vdW-DF2 predicts that a neutral Au vacancy (next to 12 Cu) in Au3Cu8 in C2/m (33-atom cell) has a mean density of states in a window of roughly ±0.4 eV centred on E_F of 0.294 states/eV per atom.

DFT-LDA predicts that Sb on the Se site (site 2 of 4) in Mg3Cd3S2Se4 in #8 (sublattice concentration 1/12) (remark: doubtful) has a total spin magnetic moment of the cell of 0.000 μ_B and a maximum local spin moment of 0.000 μ_B.

HSE06 hybrid DFT gives SrRhO6I in #149 a calculated widest gap in the density of states around E_F of 3.336 eV and a calculated energy gap between occupied and unoccupied states of 3.336 eV.

r2SCAN+rVV10 gives Pb on the Al site (site 1 of 3) in Hf2CoAl8 in #65 (sublattice concentration 1/24) a substitution energy of 1.95 eV.

GGA-PBEsol gives the CaV2O6(0 0 1) surface in #15 (d_slab = 5.6 Å) a calculated E_gap of 2.74 eV.

GGA-PBEsol gives CdGa4O7 in #15 a formation energy per atom of -1.78 eV/atom.

GGA-PBEsol predicts that the LaCr2P2(1 0 1) surface in #139 (d_slab = 7.1 Å) has a magnetic moment per atom of 0.50 μB per atom.

r2SCAN meta-GGA predicts that Fe2P2O7 in #14 has a formation energy per atom of -2.06 eV/atom.

SCAN0 gives Br substituting for F (next to 4 Rb) in Rb3PdF5 in P4/mbm (1 in 20) a calculated widest gap in the density of states around E_F of 5.420 eV and a calculated energy gap between occupied and unoccupied states of 5.420 eV.

GGA-PBEsol gives H substituting for O (site 2 of 6) in MgZnO2 in Pm (1 in 16) a substitution energy of 5.59 eV.

HSE06 hybrid DFT gives the ordered Ga0.7Al0.3(1 1 0) surface in #12 (d_slab = 15.3 Å) a work function of 4.27 eV.

rev-vdW-DF2 predicts that a freestanding sheet of Hf2ZrSe6 in #12 (layer count 1) (remark: doubtful) has an average electron effective mass of 0.34 m₀.

GGA-PBEsol predicts that Hg on the Al site (site 1 of 2) in Ba2Al3 in #2 (sublattice concentration 1/18) has a substitution energy of -0.54 eV.

DFT-LDA gives a freestanding sheet of LaH2Cl in #166 (2 monolayers) an IP of 6.23 eV.

rMS-RPBEl predicts that Ga2SbS4 in #87 (remark: doubtful: it includes the strain energy of another functional's geometry) has a formation energy per atom of -0.32 eV/atom.

GGA-PBEsol predicts that Ce substituting for Sc in wolframite-type ScNbO4 in P2/c (1 in 4) has a cell parameter a of 4.921 Å, a lattice parameter b of 5.628 Å, a lattice constant c of 5.153 Å, an average bond length at the dopant site (6 nearest neighbors) of 2.316 Å and a volumetric strain based on volume per atom of 3.164 %.

GGA-PBEsol predicts that O on the N site (site 3 of 6) in Ta3Nb4CN6 in #107 (3.33% O-doped) has a mean density of states in a window of roughly ±0.4 eV centred on E_F of 0.386 states/eV per atom.

r2SCAN+SOC gives the (11-20) surface of PtPdAgB in R3m (4.6 Å film) a work function of 4.66 eV.

HSE06 hybrid DFT gives Cu in #12 a mean density of states in a window of roughly ±0.4 eV centred on E_F of 0.223 states/eV per atom.

GGA-PBEsol gives ordered Sc4Pt3Sn0.5Ge0.5 in #42 a formation energy per atom of -1.07 eV/atom.

rev-vdW-DF2 gives the In2GaAs3(1 0 0) surface in #36 (d_slab = 8.2 Å) (remark: doubtful: it includes the strain energy of another functional's geometry) a surface energy per unit area of 0.54 J/m^2.

r2SCAN meta-GGA gives MgAu2Sn in #123 a mean density of states in a window of roughly ±0.4 eV centred on E_F of 0.303 states/eV per atom.

WC gives Cr on the Cd site in stannite Cu2CdSnS4 in #121 (sublattice concentration 1/4) a total spin magnetic moment of the cell of 3.926 μ_B and a maximum local spin moment of 3.256 μ_B.

HSE06 hybrid DFT predicts that the In2SbBi(1 1 0) surface in #122 (d_slab = 4.7 Å) (remark: doubtful: it includes the strain energy of another functional's geometry) has a surface energy per unit area of 0.29 J/m^2.

GGA-PBEsol gives CaNiSiGe2 in #107 a calculated E_gap of 0.00 eV.

PBEsol+DMFT gives Al substituting for O in SrRu2O6 in P-31m (16.7% Al) a largest screened d-shell local moment in the paramagnetic phase of 0.306 μ_B and a maximum equal-time d-shell moment of 1.614 μ_B.

HSE06 hybrid DFT predicts that the (10-11) surface of Nb7Rh6 in R-3m (8.9 Å film) has a calculated E_gap of 0.00 eV.

GGA-PBEsol predicts that HfTiW2As4 in Cm has a formation energy per atom of -0.49 eV/atom.

rev-vdW-DF2 gives a freestanding sheet of AgGaP2Se6 in #163 (2 monolayers) an IP of 5.56 eV.

r2SCAN meta-GGA gives LuNiAl2 in Cmcm a mean density of states in a window of roughly ±0.2 eV centred on E_F of 0.372 states/eV per atom.

r2SCAN meta-GGA predicts that a neutral Ca vacancy (13-fold site) in Ca6ZnAl in C2/m (32-atom cell) has a mean density of states in a window of roughly ±0.4 eV centred on E_F of 0.817 states/eV per atom.

HSE06 hybrid DFT gives the Mg4PtPdGe2(11-20) surface in #187 (d_slab = 4.4 Å) (remark: doubtful: it includes the strain energy of another functional's geometry) a surface energy per unit area of 1.00 J/m^2.